First-principles data

1. rhombohedral Cs4RbCuSb2(10-10) slab (R-3m), 9.1-Å-thick slab: r2SCAN+rVV10 CBM depth below vacuum 1.40 eV
2. monoclinic potassium manganese chloride (KMnCl3) (P21/m), (001)-oriented surface, 8.0-Å-thick slab: HISS (remark: not the ground state) CBM depth below vacuum 1.72 eV
3. monoclinic CuAlSTe(010) slab (Cc), 4.0-Å-thick slab: HSE CBM depth below vacuum 2.86 eV
4. orthorhombic KGeNO(100) slab (Pca21), 11.5-Å-thick slab: r2SCAN+rVV10 CBM depth below vacuum 2.24 eV
5. rhombohedral cadmium chloride (CdCl2) (R-3m), 2D sheet, number of layers: 5: r²SCAN CBM depth below vacuum 4.05 eV
6. tetragonal CaGa2SiN4(100) slab (I-42m), 9.8-Å-thick slab: HSE CBM depth below vacuum 4.47 eV
7. tetragonal Ca2BiF(001) slab (P4/nmm), 8.8-Å-thick slab: HSEsol+SOC CBM depth below vacuum 1.94 eV
8. cubic Cs2CrF6(110) slab (Fm-3m), 6.3-Å-thick slab: N12-SX CBM depth below vacuum 4.94 eV
9. monoclinic Sr2Sc2O5(110) slab (C2/m), 7.7-Å-thick slab: LDA CBM depth below vacuum 1.34 eV
10. monoclinic Hf2ZrS4Te2 (C2/m), 2D sheet, number of layers: 2: rev-vdW-DF2 CBM depth below vacuum 5.09 eV
11. BaSn2Te3 (P-1), (010) surface, 7.0 Å film: SG4 CBM depth below vacuum 4.44 eV
12. monoclinic vanadium(III) chloride (VCl3) (C2/m), 2D sheet, 1 monolayer: HSE06+D3(BJ) (remark: doubtful) CBM depth below vacuum 5.33 eV
13. monoclinic Li3Tl2Br5(010) slab (C2/m), 6.3-Å-thick slab: r²SCAN CBM depth below vacuum 2.73 eV
14. tetragonal Cs2AgCuBr6(100) slab (I4/mmm), 3.7-Å-thick slab: HISS+SOC CBM depth below vacuum 5.60 eV
15. GaF3 (R-3c), (10-10) surface, 4.3 Å film: HSE (remark: doubtful: the cells may differ in a second way, such as a distortion that only some of them made, so their differences needn't come from the stated change) CBM depth below vacuum 4.54 eV
16. Sb6Se2Te7 (Cm), sheet, 2 layers: HSE06+D3 (remark: doubtful) CBM depth below vacuum 4.18 eV